Compound  Symmetry  Case  Method  Remark  Surface formation energy [J/m2]  experiment
(11-20)-oriented 6R-CaSi2 surface  R-3m, rhombohedral  5.8 Å film  r2SCAN+rVV10  doubtful: it includes the strain energy of another functional's geometry  1.01  -
(100)-oriented tetragonal RuCePO surface  P4/nmm, tetragonal  6.0 Å film  PBE  -  1.54  -
(11-20)-oriented 2H-AlCuO2 surface  -  5.8 Å film  rigid-ion Morse (force field)  -  1.34  -
anhydrite II (CaSO4)  -  (100)-oriented surface, 3.5 Å film  LDA  doubtful: it includes the strain energy of another functional's geometry  0.49  -
(001)-oriented orthorhombic Fe2Mn surface  Fmmm, orthorhombic  12.1 Å film  PET-OMat-S (machine-learned potential)  -  2.49  -
(010)-oriented orthorhombic GaV3 surface  Cmmm, orthorhombic  4.2 Å film  PW91  -  1.81  -
(100)-oriented orthorhombic ordered Ga0.5Al0.5 surface  Cmmm, orthorhombic  18.2 Å film  PBEsol  -  0.81  -
Ga3As2Sb  Imm2  (100) surface, 4.1 Å film  PET-MAD-S 1.6 (machine-learned potential)  -  0.51  -
(010)-oriented orthorhombic TiO2 surface  Pnma, orthorhombic  5.7 Å film  PET-OMAD-S (machine-learned potential)  -  0.30  TiO2 (rutile, P42/mnm): mean surface energy 2.2 J/m² (anhydrous surface)
AuCu5  P2/m  (001) surface, 6.4 Å film  EAM (force field)  -  1.31  -
(110)-oriented orthorhombic Li2GeO3 surface  Cmc21, orthorhombic  9.5 Å film  PBEsol  -  0.91  -
(11-20)-oriented trigonal InCuSSe surface  P3m1, trigonal  6.0 Å film  PET-OMAD-S (machine-learned potential)  -  0.33  -
(110)-oriented tetragonal MoGeSi surface  I4mm, tetragonal  11.6 Å film  WC  doubtful: it includes the strain energy of another functional's geometry  2.14  -
Sr3CrN3  P63/m  (0001) surface, 10.4 Å film  PBEsol  -  0.70  -
(10-10)-oriented hexagonal TlMo3Te3 surface  P63/m, hexagonal  8.2 Å film  PBEsol  -  0.14  -
(100)-oriented monoclinic FeNi surface  C2, monoclinic  8.1 Å film  PBEsol  -  2.39  -
PtNiGeSi  Pmm2  (110) surface, 7.1 Å film  PBE  doubtful: it includes the strain energy of another functional's geometry  0.54  -
AgTaO3  R-3c  (11-20) surface, 11.0 Å film  PBEsol  -  0.91  -
(111)-oriented Rh surface  -  10.9 Å film  SevenNet-l3i5 (machine-learned potential)  -  1.58  -
NaH  Fm-3m  (001) surface, 16.8 Å film  PBE  -  0.20  -
MoRuP  P-62m  (10-10) surface, 10.5 Å film  PET-OMat-S (machine-learned potential)  -  2.48  -
(100)-oriented orthorhombic Ga5P2As2Sb surface  Imm2, orthorhombic  8.0 Å film  r²SCAN  doubtful: it includes the strain energy of another functional's geometry  0.70  -
(0001)-oriented rhombohedral Sb surface  -  18.4 Å film  PBEsol  -  0.29  -
herzenbergite (SnS)  -  (110)-oriented surface, 3.8 Å film  PET-OMat-S (machine-learned potential)  -  0.20  -